Computed values

HSE12s+SOC run on YTaN2 [Pnma] finished: electronic density of states near the Fermi level (within about 0.4 eV) = 0.135 states/eV per atom
WC run on Hf3Zn3N [Fd-3m, No. 227] finished: electronic density of states near the Fermi level (within about 0.4 eV) = 0.589 states/eV per atom
DFT-r2SCAN run on VPt2S4Te2 [P-1], neutral Pt vacancy, 36-atom cell finished: electronic density of states near the Fermi level (within about 0.4 eV) = 0.353 states/eV per atom, spin polarisation of the electronic states near the Fermi level = 13.43 %, total magnetization of the cell = 3.97 μ_B, maximum spin magnetic moment on a single atom = 1.375 μ_B
DFT (LDA) run on NiPdIr4Si4 [C2/m, No. 12] finished: electronic density of states near the Fermi level (within about 0.4 eV) = 0.440 states/eV per atom
HSE12s run on Co3CuNi [Cm, No. 8] finished: electronic density of states near the Fermi level (within about 0.4 eV) = 0.251 states/eV per atom, spin polarisation of the electronic states near the Fermi level = -12.95 %, maximum spin magnetic moment on a single atom = 2.514 μ_B, excess enthalpy over a mechanical mixture of I4/m Co4Ni and I4/m Cu4Ni = -105.1 meV atom⁻¹
DFT (LDA) run on Co2AuSn4 [R-3m, No. 166], Cu atom occupying a Co lattice site, substitution level 1/8 finished: electronic density of states near the Fermi level (within about 0.4 eV) = 0.553 states/eV per atom
DFT-r2SCAN run on LaCr6S8 [R-3, No. 148] finished: electronic density of states near the Fermi level (within about 0.4 eV) = 0.424 states/eV per atom
DFT-r2SCAN run on Au2AgAlTe4 [I-42m, No. 121] finished: electronic density of states near the Fermi level (within about 0.4 eV) = 0.526 states/eV per atom
DFT (LDA) run on ScCuGe [P31m, No. 157], Sn atom occupying a Ge lattice site (next to 3 Cu and 6 Sc), substitution level 1/9 finished: electronic density of states near the Fermi level (within about 0.4 eV) = 0.251 states/eV per atom
HISS run on Mo2Ga2C [P63/mmc, No. 194] finished: electronic density of states near the Fermi level (within about 0.4 eV) = 0.298 states/eV per atom
DFT-PBEsol run on ScIrNiIn [F-43m, No. 216] finished: electronic density of states near the Fermi level (within about 0.4 eV) = 0.583 states/eV per atom
DFT-r2SCAN run on Sr3Pd4Sb4 [Pmmm] finished: electronic density of states near the Fermi level (within about 0.4 eV) = 0.304 states/eV per atom
DFT-HSE06 run on Sc12TiIn3 [P4/mmm, No. 123], neutral antisite Sc on the In sublattice (site 2 of 2), calculated in a cell of 32 atoms finished: electronic density of states near the Fermi level (within about 0.4 eV) = 1.015 states/eV per atom
DFT-PBEsol run on Fe3Ni5 [Cmmm, No. 65] finished: electronic density of states near the Fermi level (within about 0.4 eV) = 0.862 states/eV per atom, spin polarisation of the electronic states near the Fermi level = -49.53 %, maximum spin magnetic moment on a single atom = 2.749 μ_B
r2SCAN+SOC run on PtPd6Cu [P4/mmm, No. 123], neutral antisite Cu on the Pt sublattice, calculated in a cell of 32 atoms finished: electronic density of states near the Fermi level (within about 0.4 eV) = 1.294 states/eV per atom
DFT-r2SCAN run on Al2AsSb [Cm], Sn substituting for Sb (site 1 of 3), 1 in 8 finished: electronic density of states near the Fermi level (within about 0.4 eV) = 0.295 states/eV per atom
DFT-r2SCAN run on Li9MgCo2O3 [P-3m1, No. 164] (remark: doubtful: the run may have ended in a false, metastable or unconverged electronic or spin state) finished: electronic density of states near the Fermi level (within about 0.4 eV) = 0.370 states/eV per atom, spin polarisation of the electronic states near the Fermi level = -84.37 %, excess enthalpy over a mechanical mixture of Pm-3m Li3MgO and Pm-3m Li3CoO = -9.172 meV atom⁻¹
r2SCAN+SOC run on TiMo2AlC2 MAX phase, Re atom occupying a Mo lattice site, substitution level 1/16 finished: electronic density of states near the Fermi level (within about 0.4 eV) = 0.432 states/eV per atom
DFT-PBEsol run on HfZrCN [P3m1], P substituting for C (site 1 of 3), 16.7% P finished: electronic density of states near the Fermi level (within about 0.4 eV) = 0.256 states/eV per atom
DFT-r2SCAN run on SiSn [I-4m2], Ge substituting for Sn (next to 4 Sn), 10% Ge finished: electronic density of states near the Fermi level (within about 0.4 eV) = 0.049 states/eV per atom
DFT-HSE06 run on HfPo(11-20) surface [P63/mmc, No. 194], film thickness 7.4 Å finished: electronic density of states near the Fermi level (within about 0.4 eV) = 0.388 states/eV per atom
DFT-PBEsol run on Y6ZnTe3S2 [C2/m, No. 12], P atom occupying a S lattice site, substitution level 1/6 finished: electronic density of states near the Fermi level (within about 0.4 eV) = 0.447 states/eV per atom
HSE12s run on Sc3AsTe3 [P21/m] finished: electronic density of states near the Fermi level (within about 0.4 eV) = 0.098 states/eV per atom
r2SCAN+rVV10 run on Nb5Ru3 [P4/mmm], neutral Nb-on-Ru antisite (site 1 of 2), 32-atom cell finished: electronic density of states near the Fermi level (within about 0.4 eV) = 0.963 states/eV per atom
DFT-r2SCAN run on BaInP [Pnma, No. 62], Sb atom occupying a P lattice site, substitution level 1/8 finished: electronic density of states near the Fermi level (within about 0.4 eV) = 0.172 states/eV per atom
HSEsol run on TiAuIn2 [P4/mmm, No. 123] finished: electronic density of states near the Fermi level (within about 0.4 eV) = 0.436 states/eV per atom
BEEF-vdW run on L12 Pt3Ag [Pm-3m], Ca substituting for Ag, 1 in 8 finished: electronic density of states near the Fermi level (within about 0.4 eV) = 0.865 states/eV per atom
r2SCAN+SOC run on ZrAgAl [P31m] finished: electronic density of states near the Fermi level (within about 0.4 eV) = 0.473 states/eV per atom
DFT-HSE06 run on SrCa6Mg2 [P4/mmm], La substituting for Ca (site 2 of 3), 1 in 24 finished: electronic density of states near the Fermi level (within about 0.4 eV) = 0.887 states/eV per atom
DFT-r2SCAN run on NaLaFeWO6 [P21], Zr substituting for La, 1 in 4 finished: electronic density of states near the Fermi level (within about 0.4 eV) = 0.165 states/eV per atom, spin polarisation of the electronic states near the Fermi level = -96.17 %, total magnetization of the cell = 15 μ_B, maximum spin magnetic moment on a single atom = 3.531 μ_B
DFT-PBEsol run on NbRuCoAl [P4mm, No. 99], neutral antisite Co on the Ru sublattice (next to 4 Al, 1 Co, 4 Nb and 5 Ru), calculated in a cell of 48 atoms (remark: not the ground state) finished: electronic density of states near the Fermi level (within about 0.4 eV) = 0.675 states/eV per atom, spin polarisation of the electronic states near the Fermi level = 1.57 %, total magnetization of the cell = 8.219 μ_B, maximum spin magnetic moment on a single atom = 1.412 μ_B
DFT-HSE06 run on Ta2Co3Al3 [P-4m2, No. 115], Cu atom occupying a Co lattice site (next to 4 Al, 4 Co and 4 Ta), substitution level 1/12 (remark: doubtful: the cell isn't fully relaxed) finished: electronic density of states near the Fermi level (within about 0.4 eV) = 0.279 states/eV per atom, spin polarisation of the electronic states near the Fermi level = -13.70 %, total magnetization of the cell = 24.83 μ_B, maximum spin magnetic moment on a single atom = 2.325 μ_B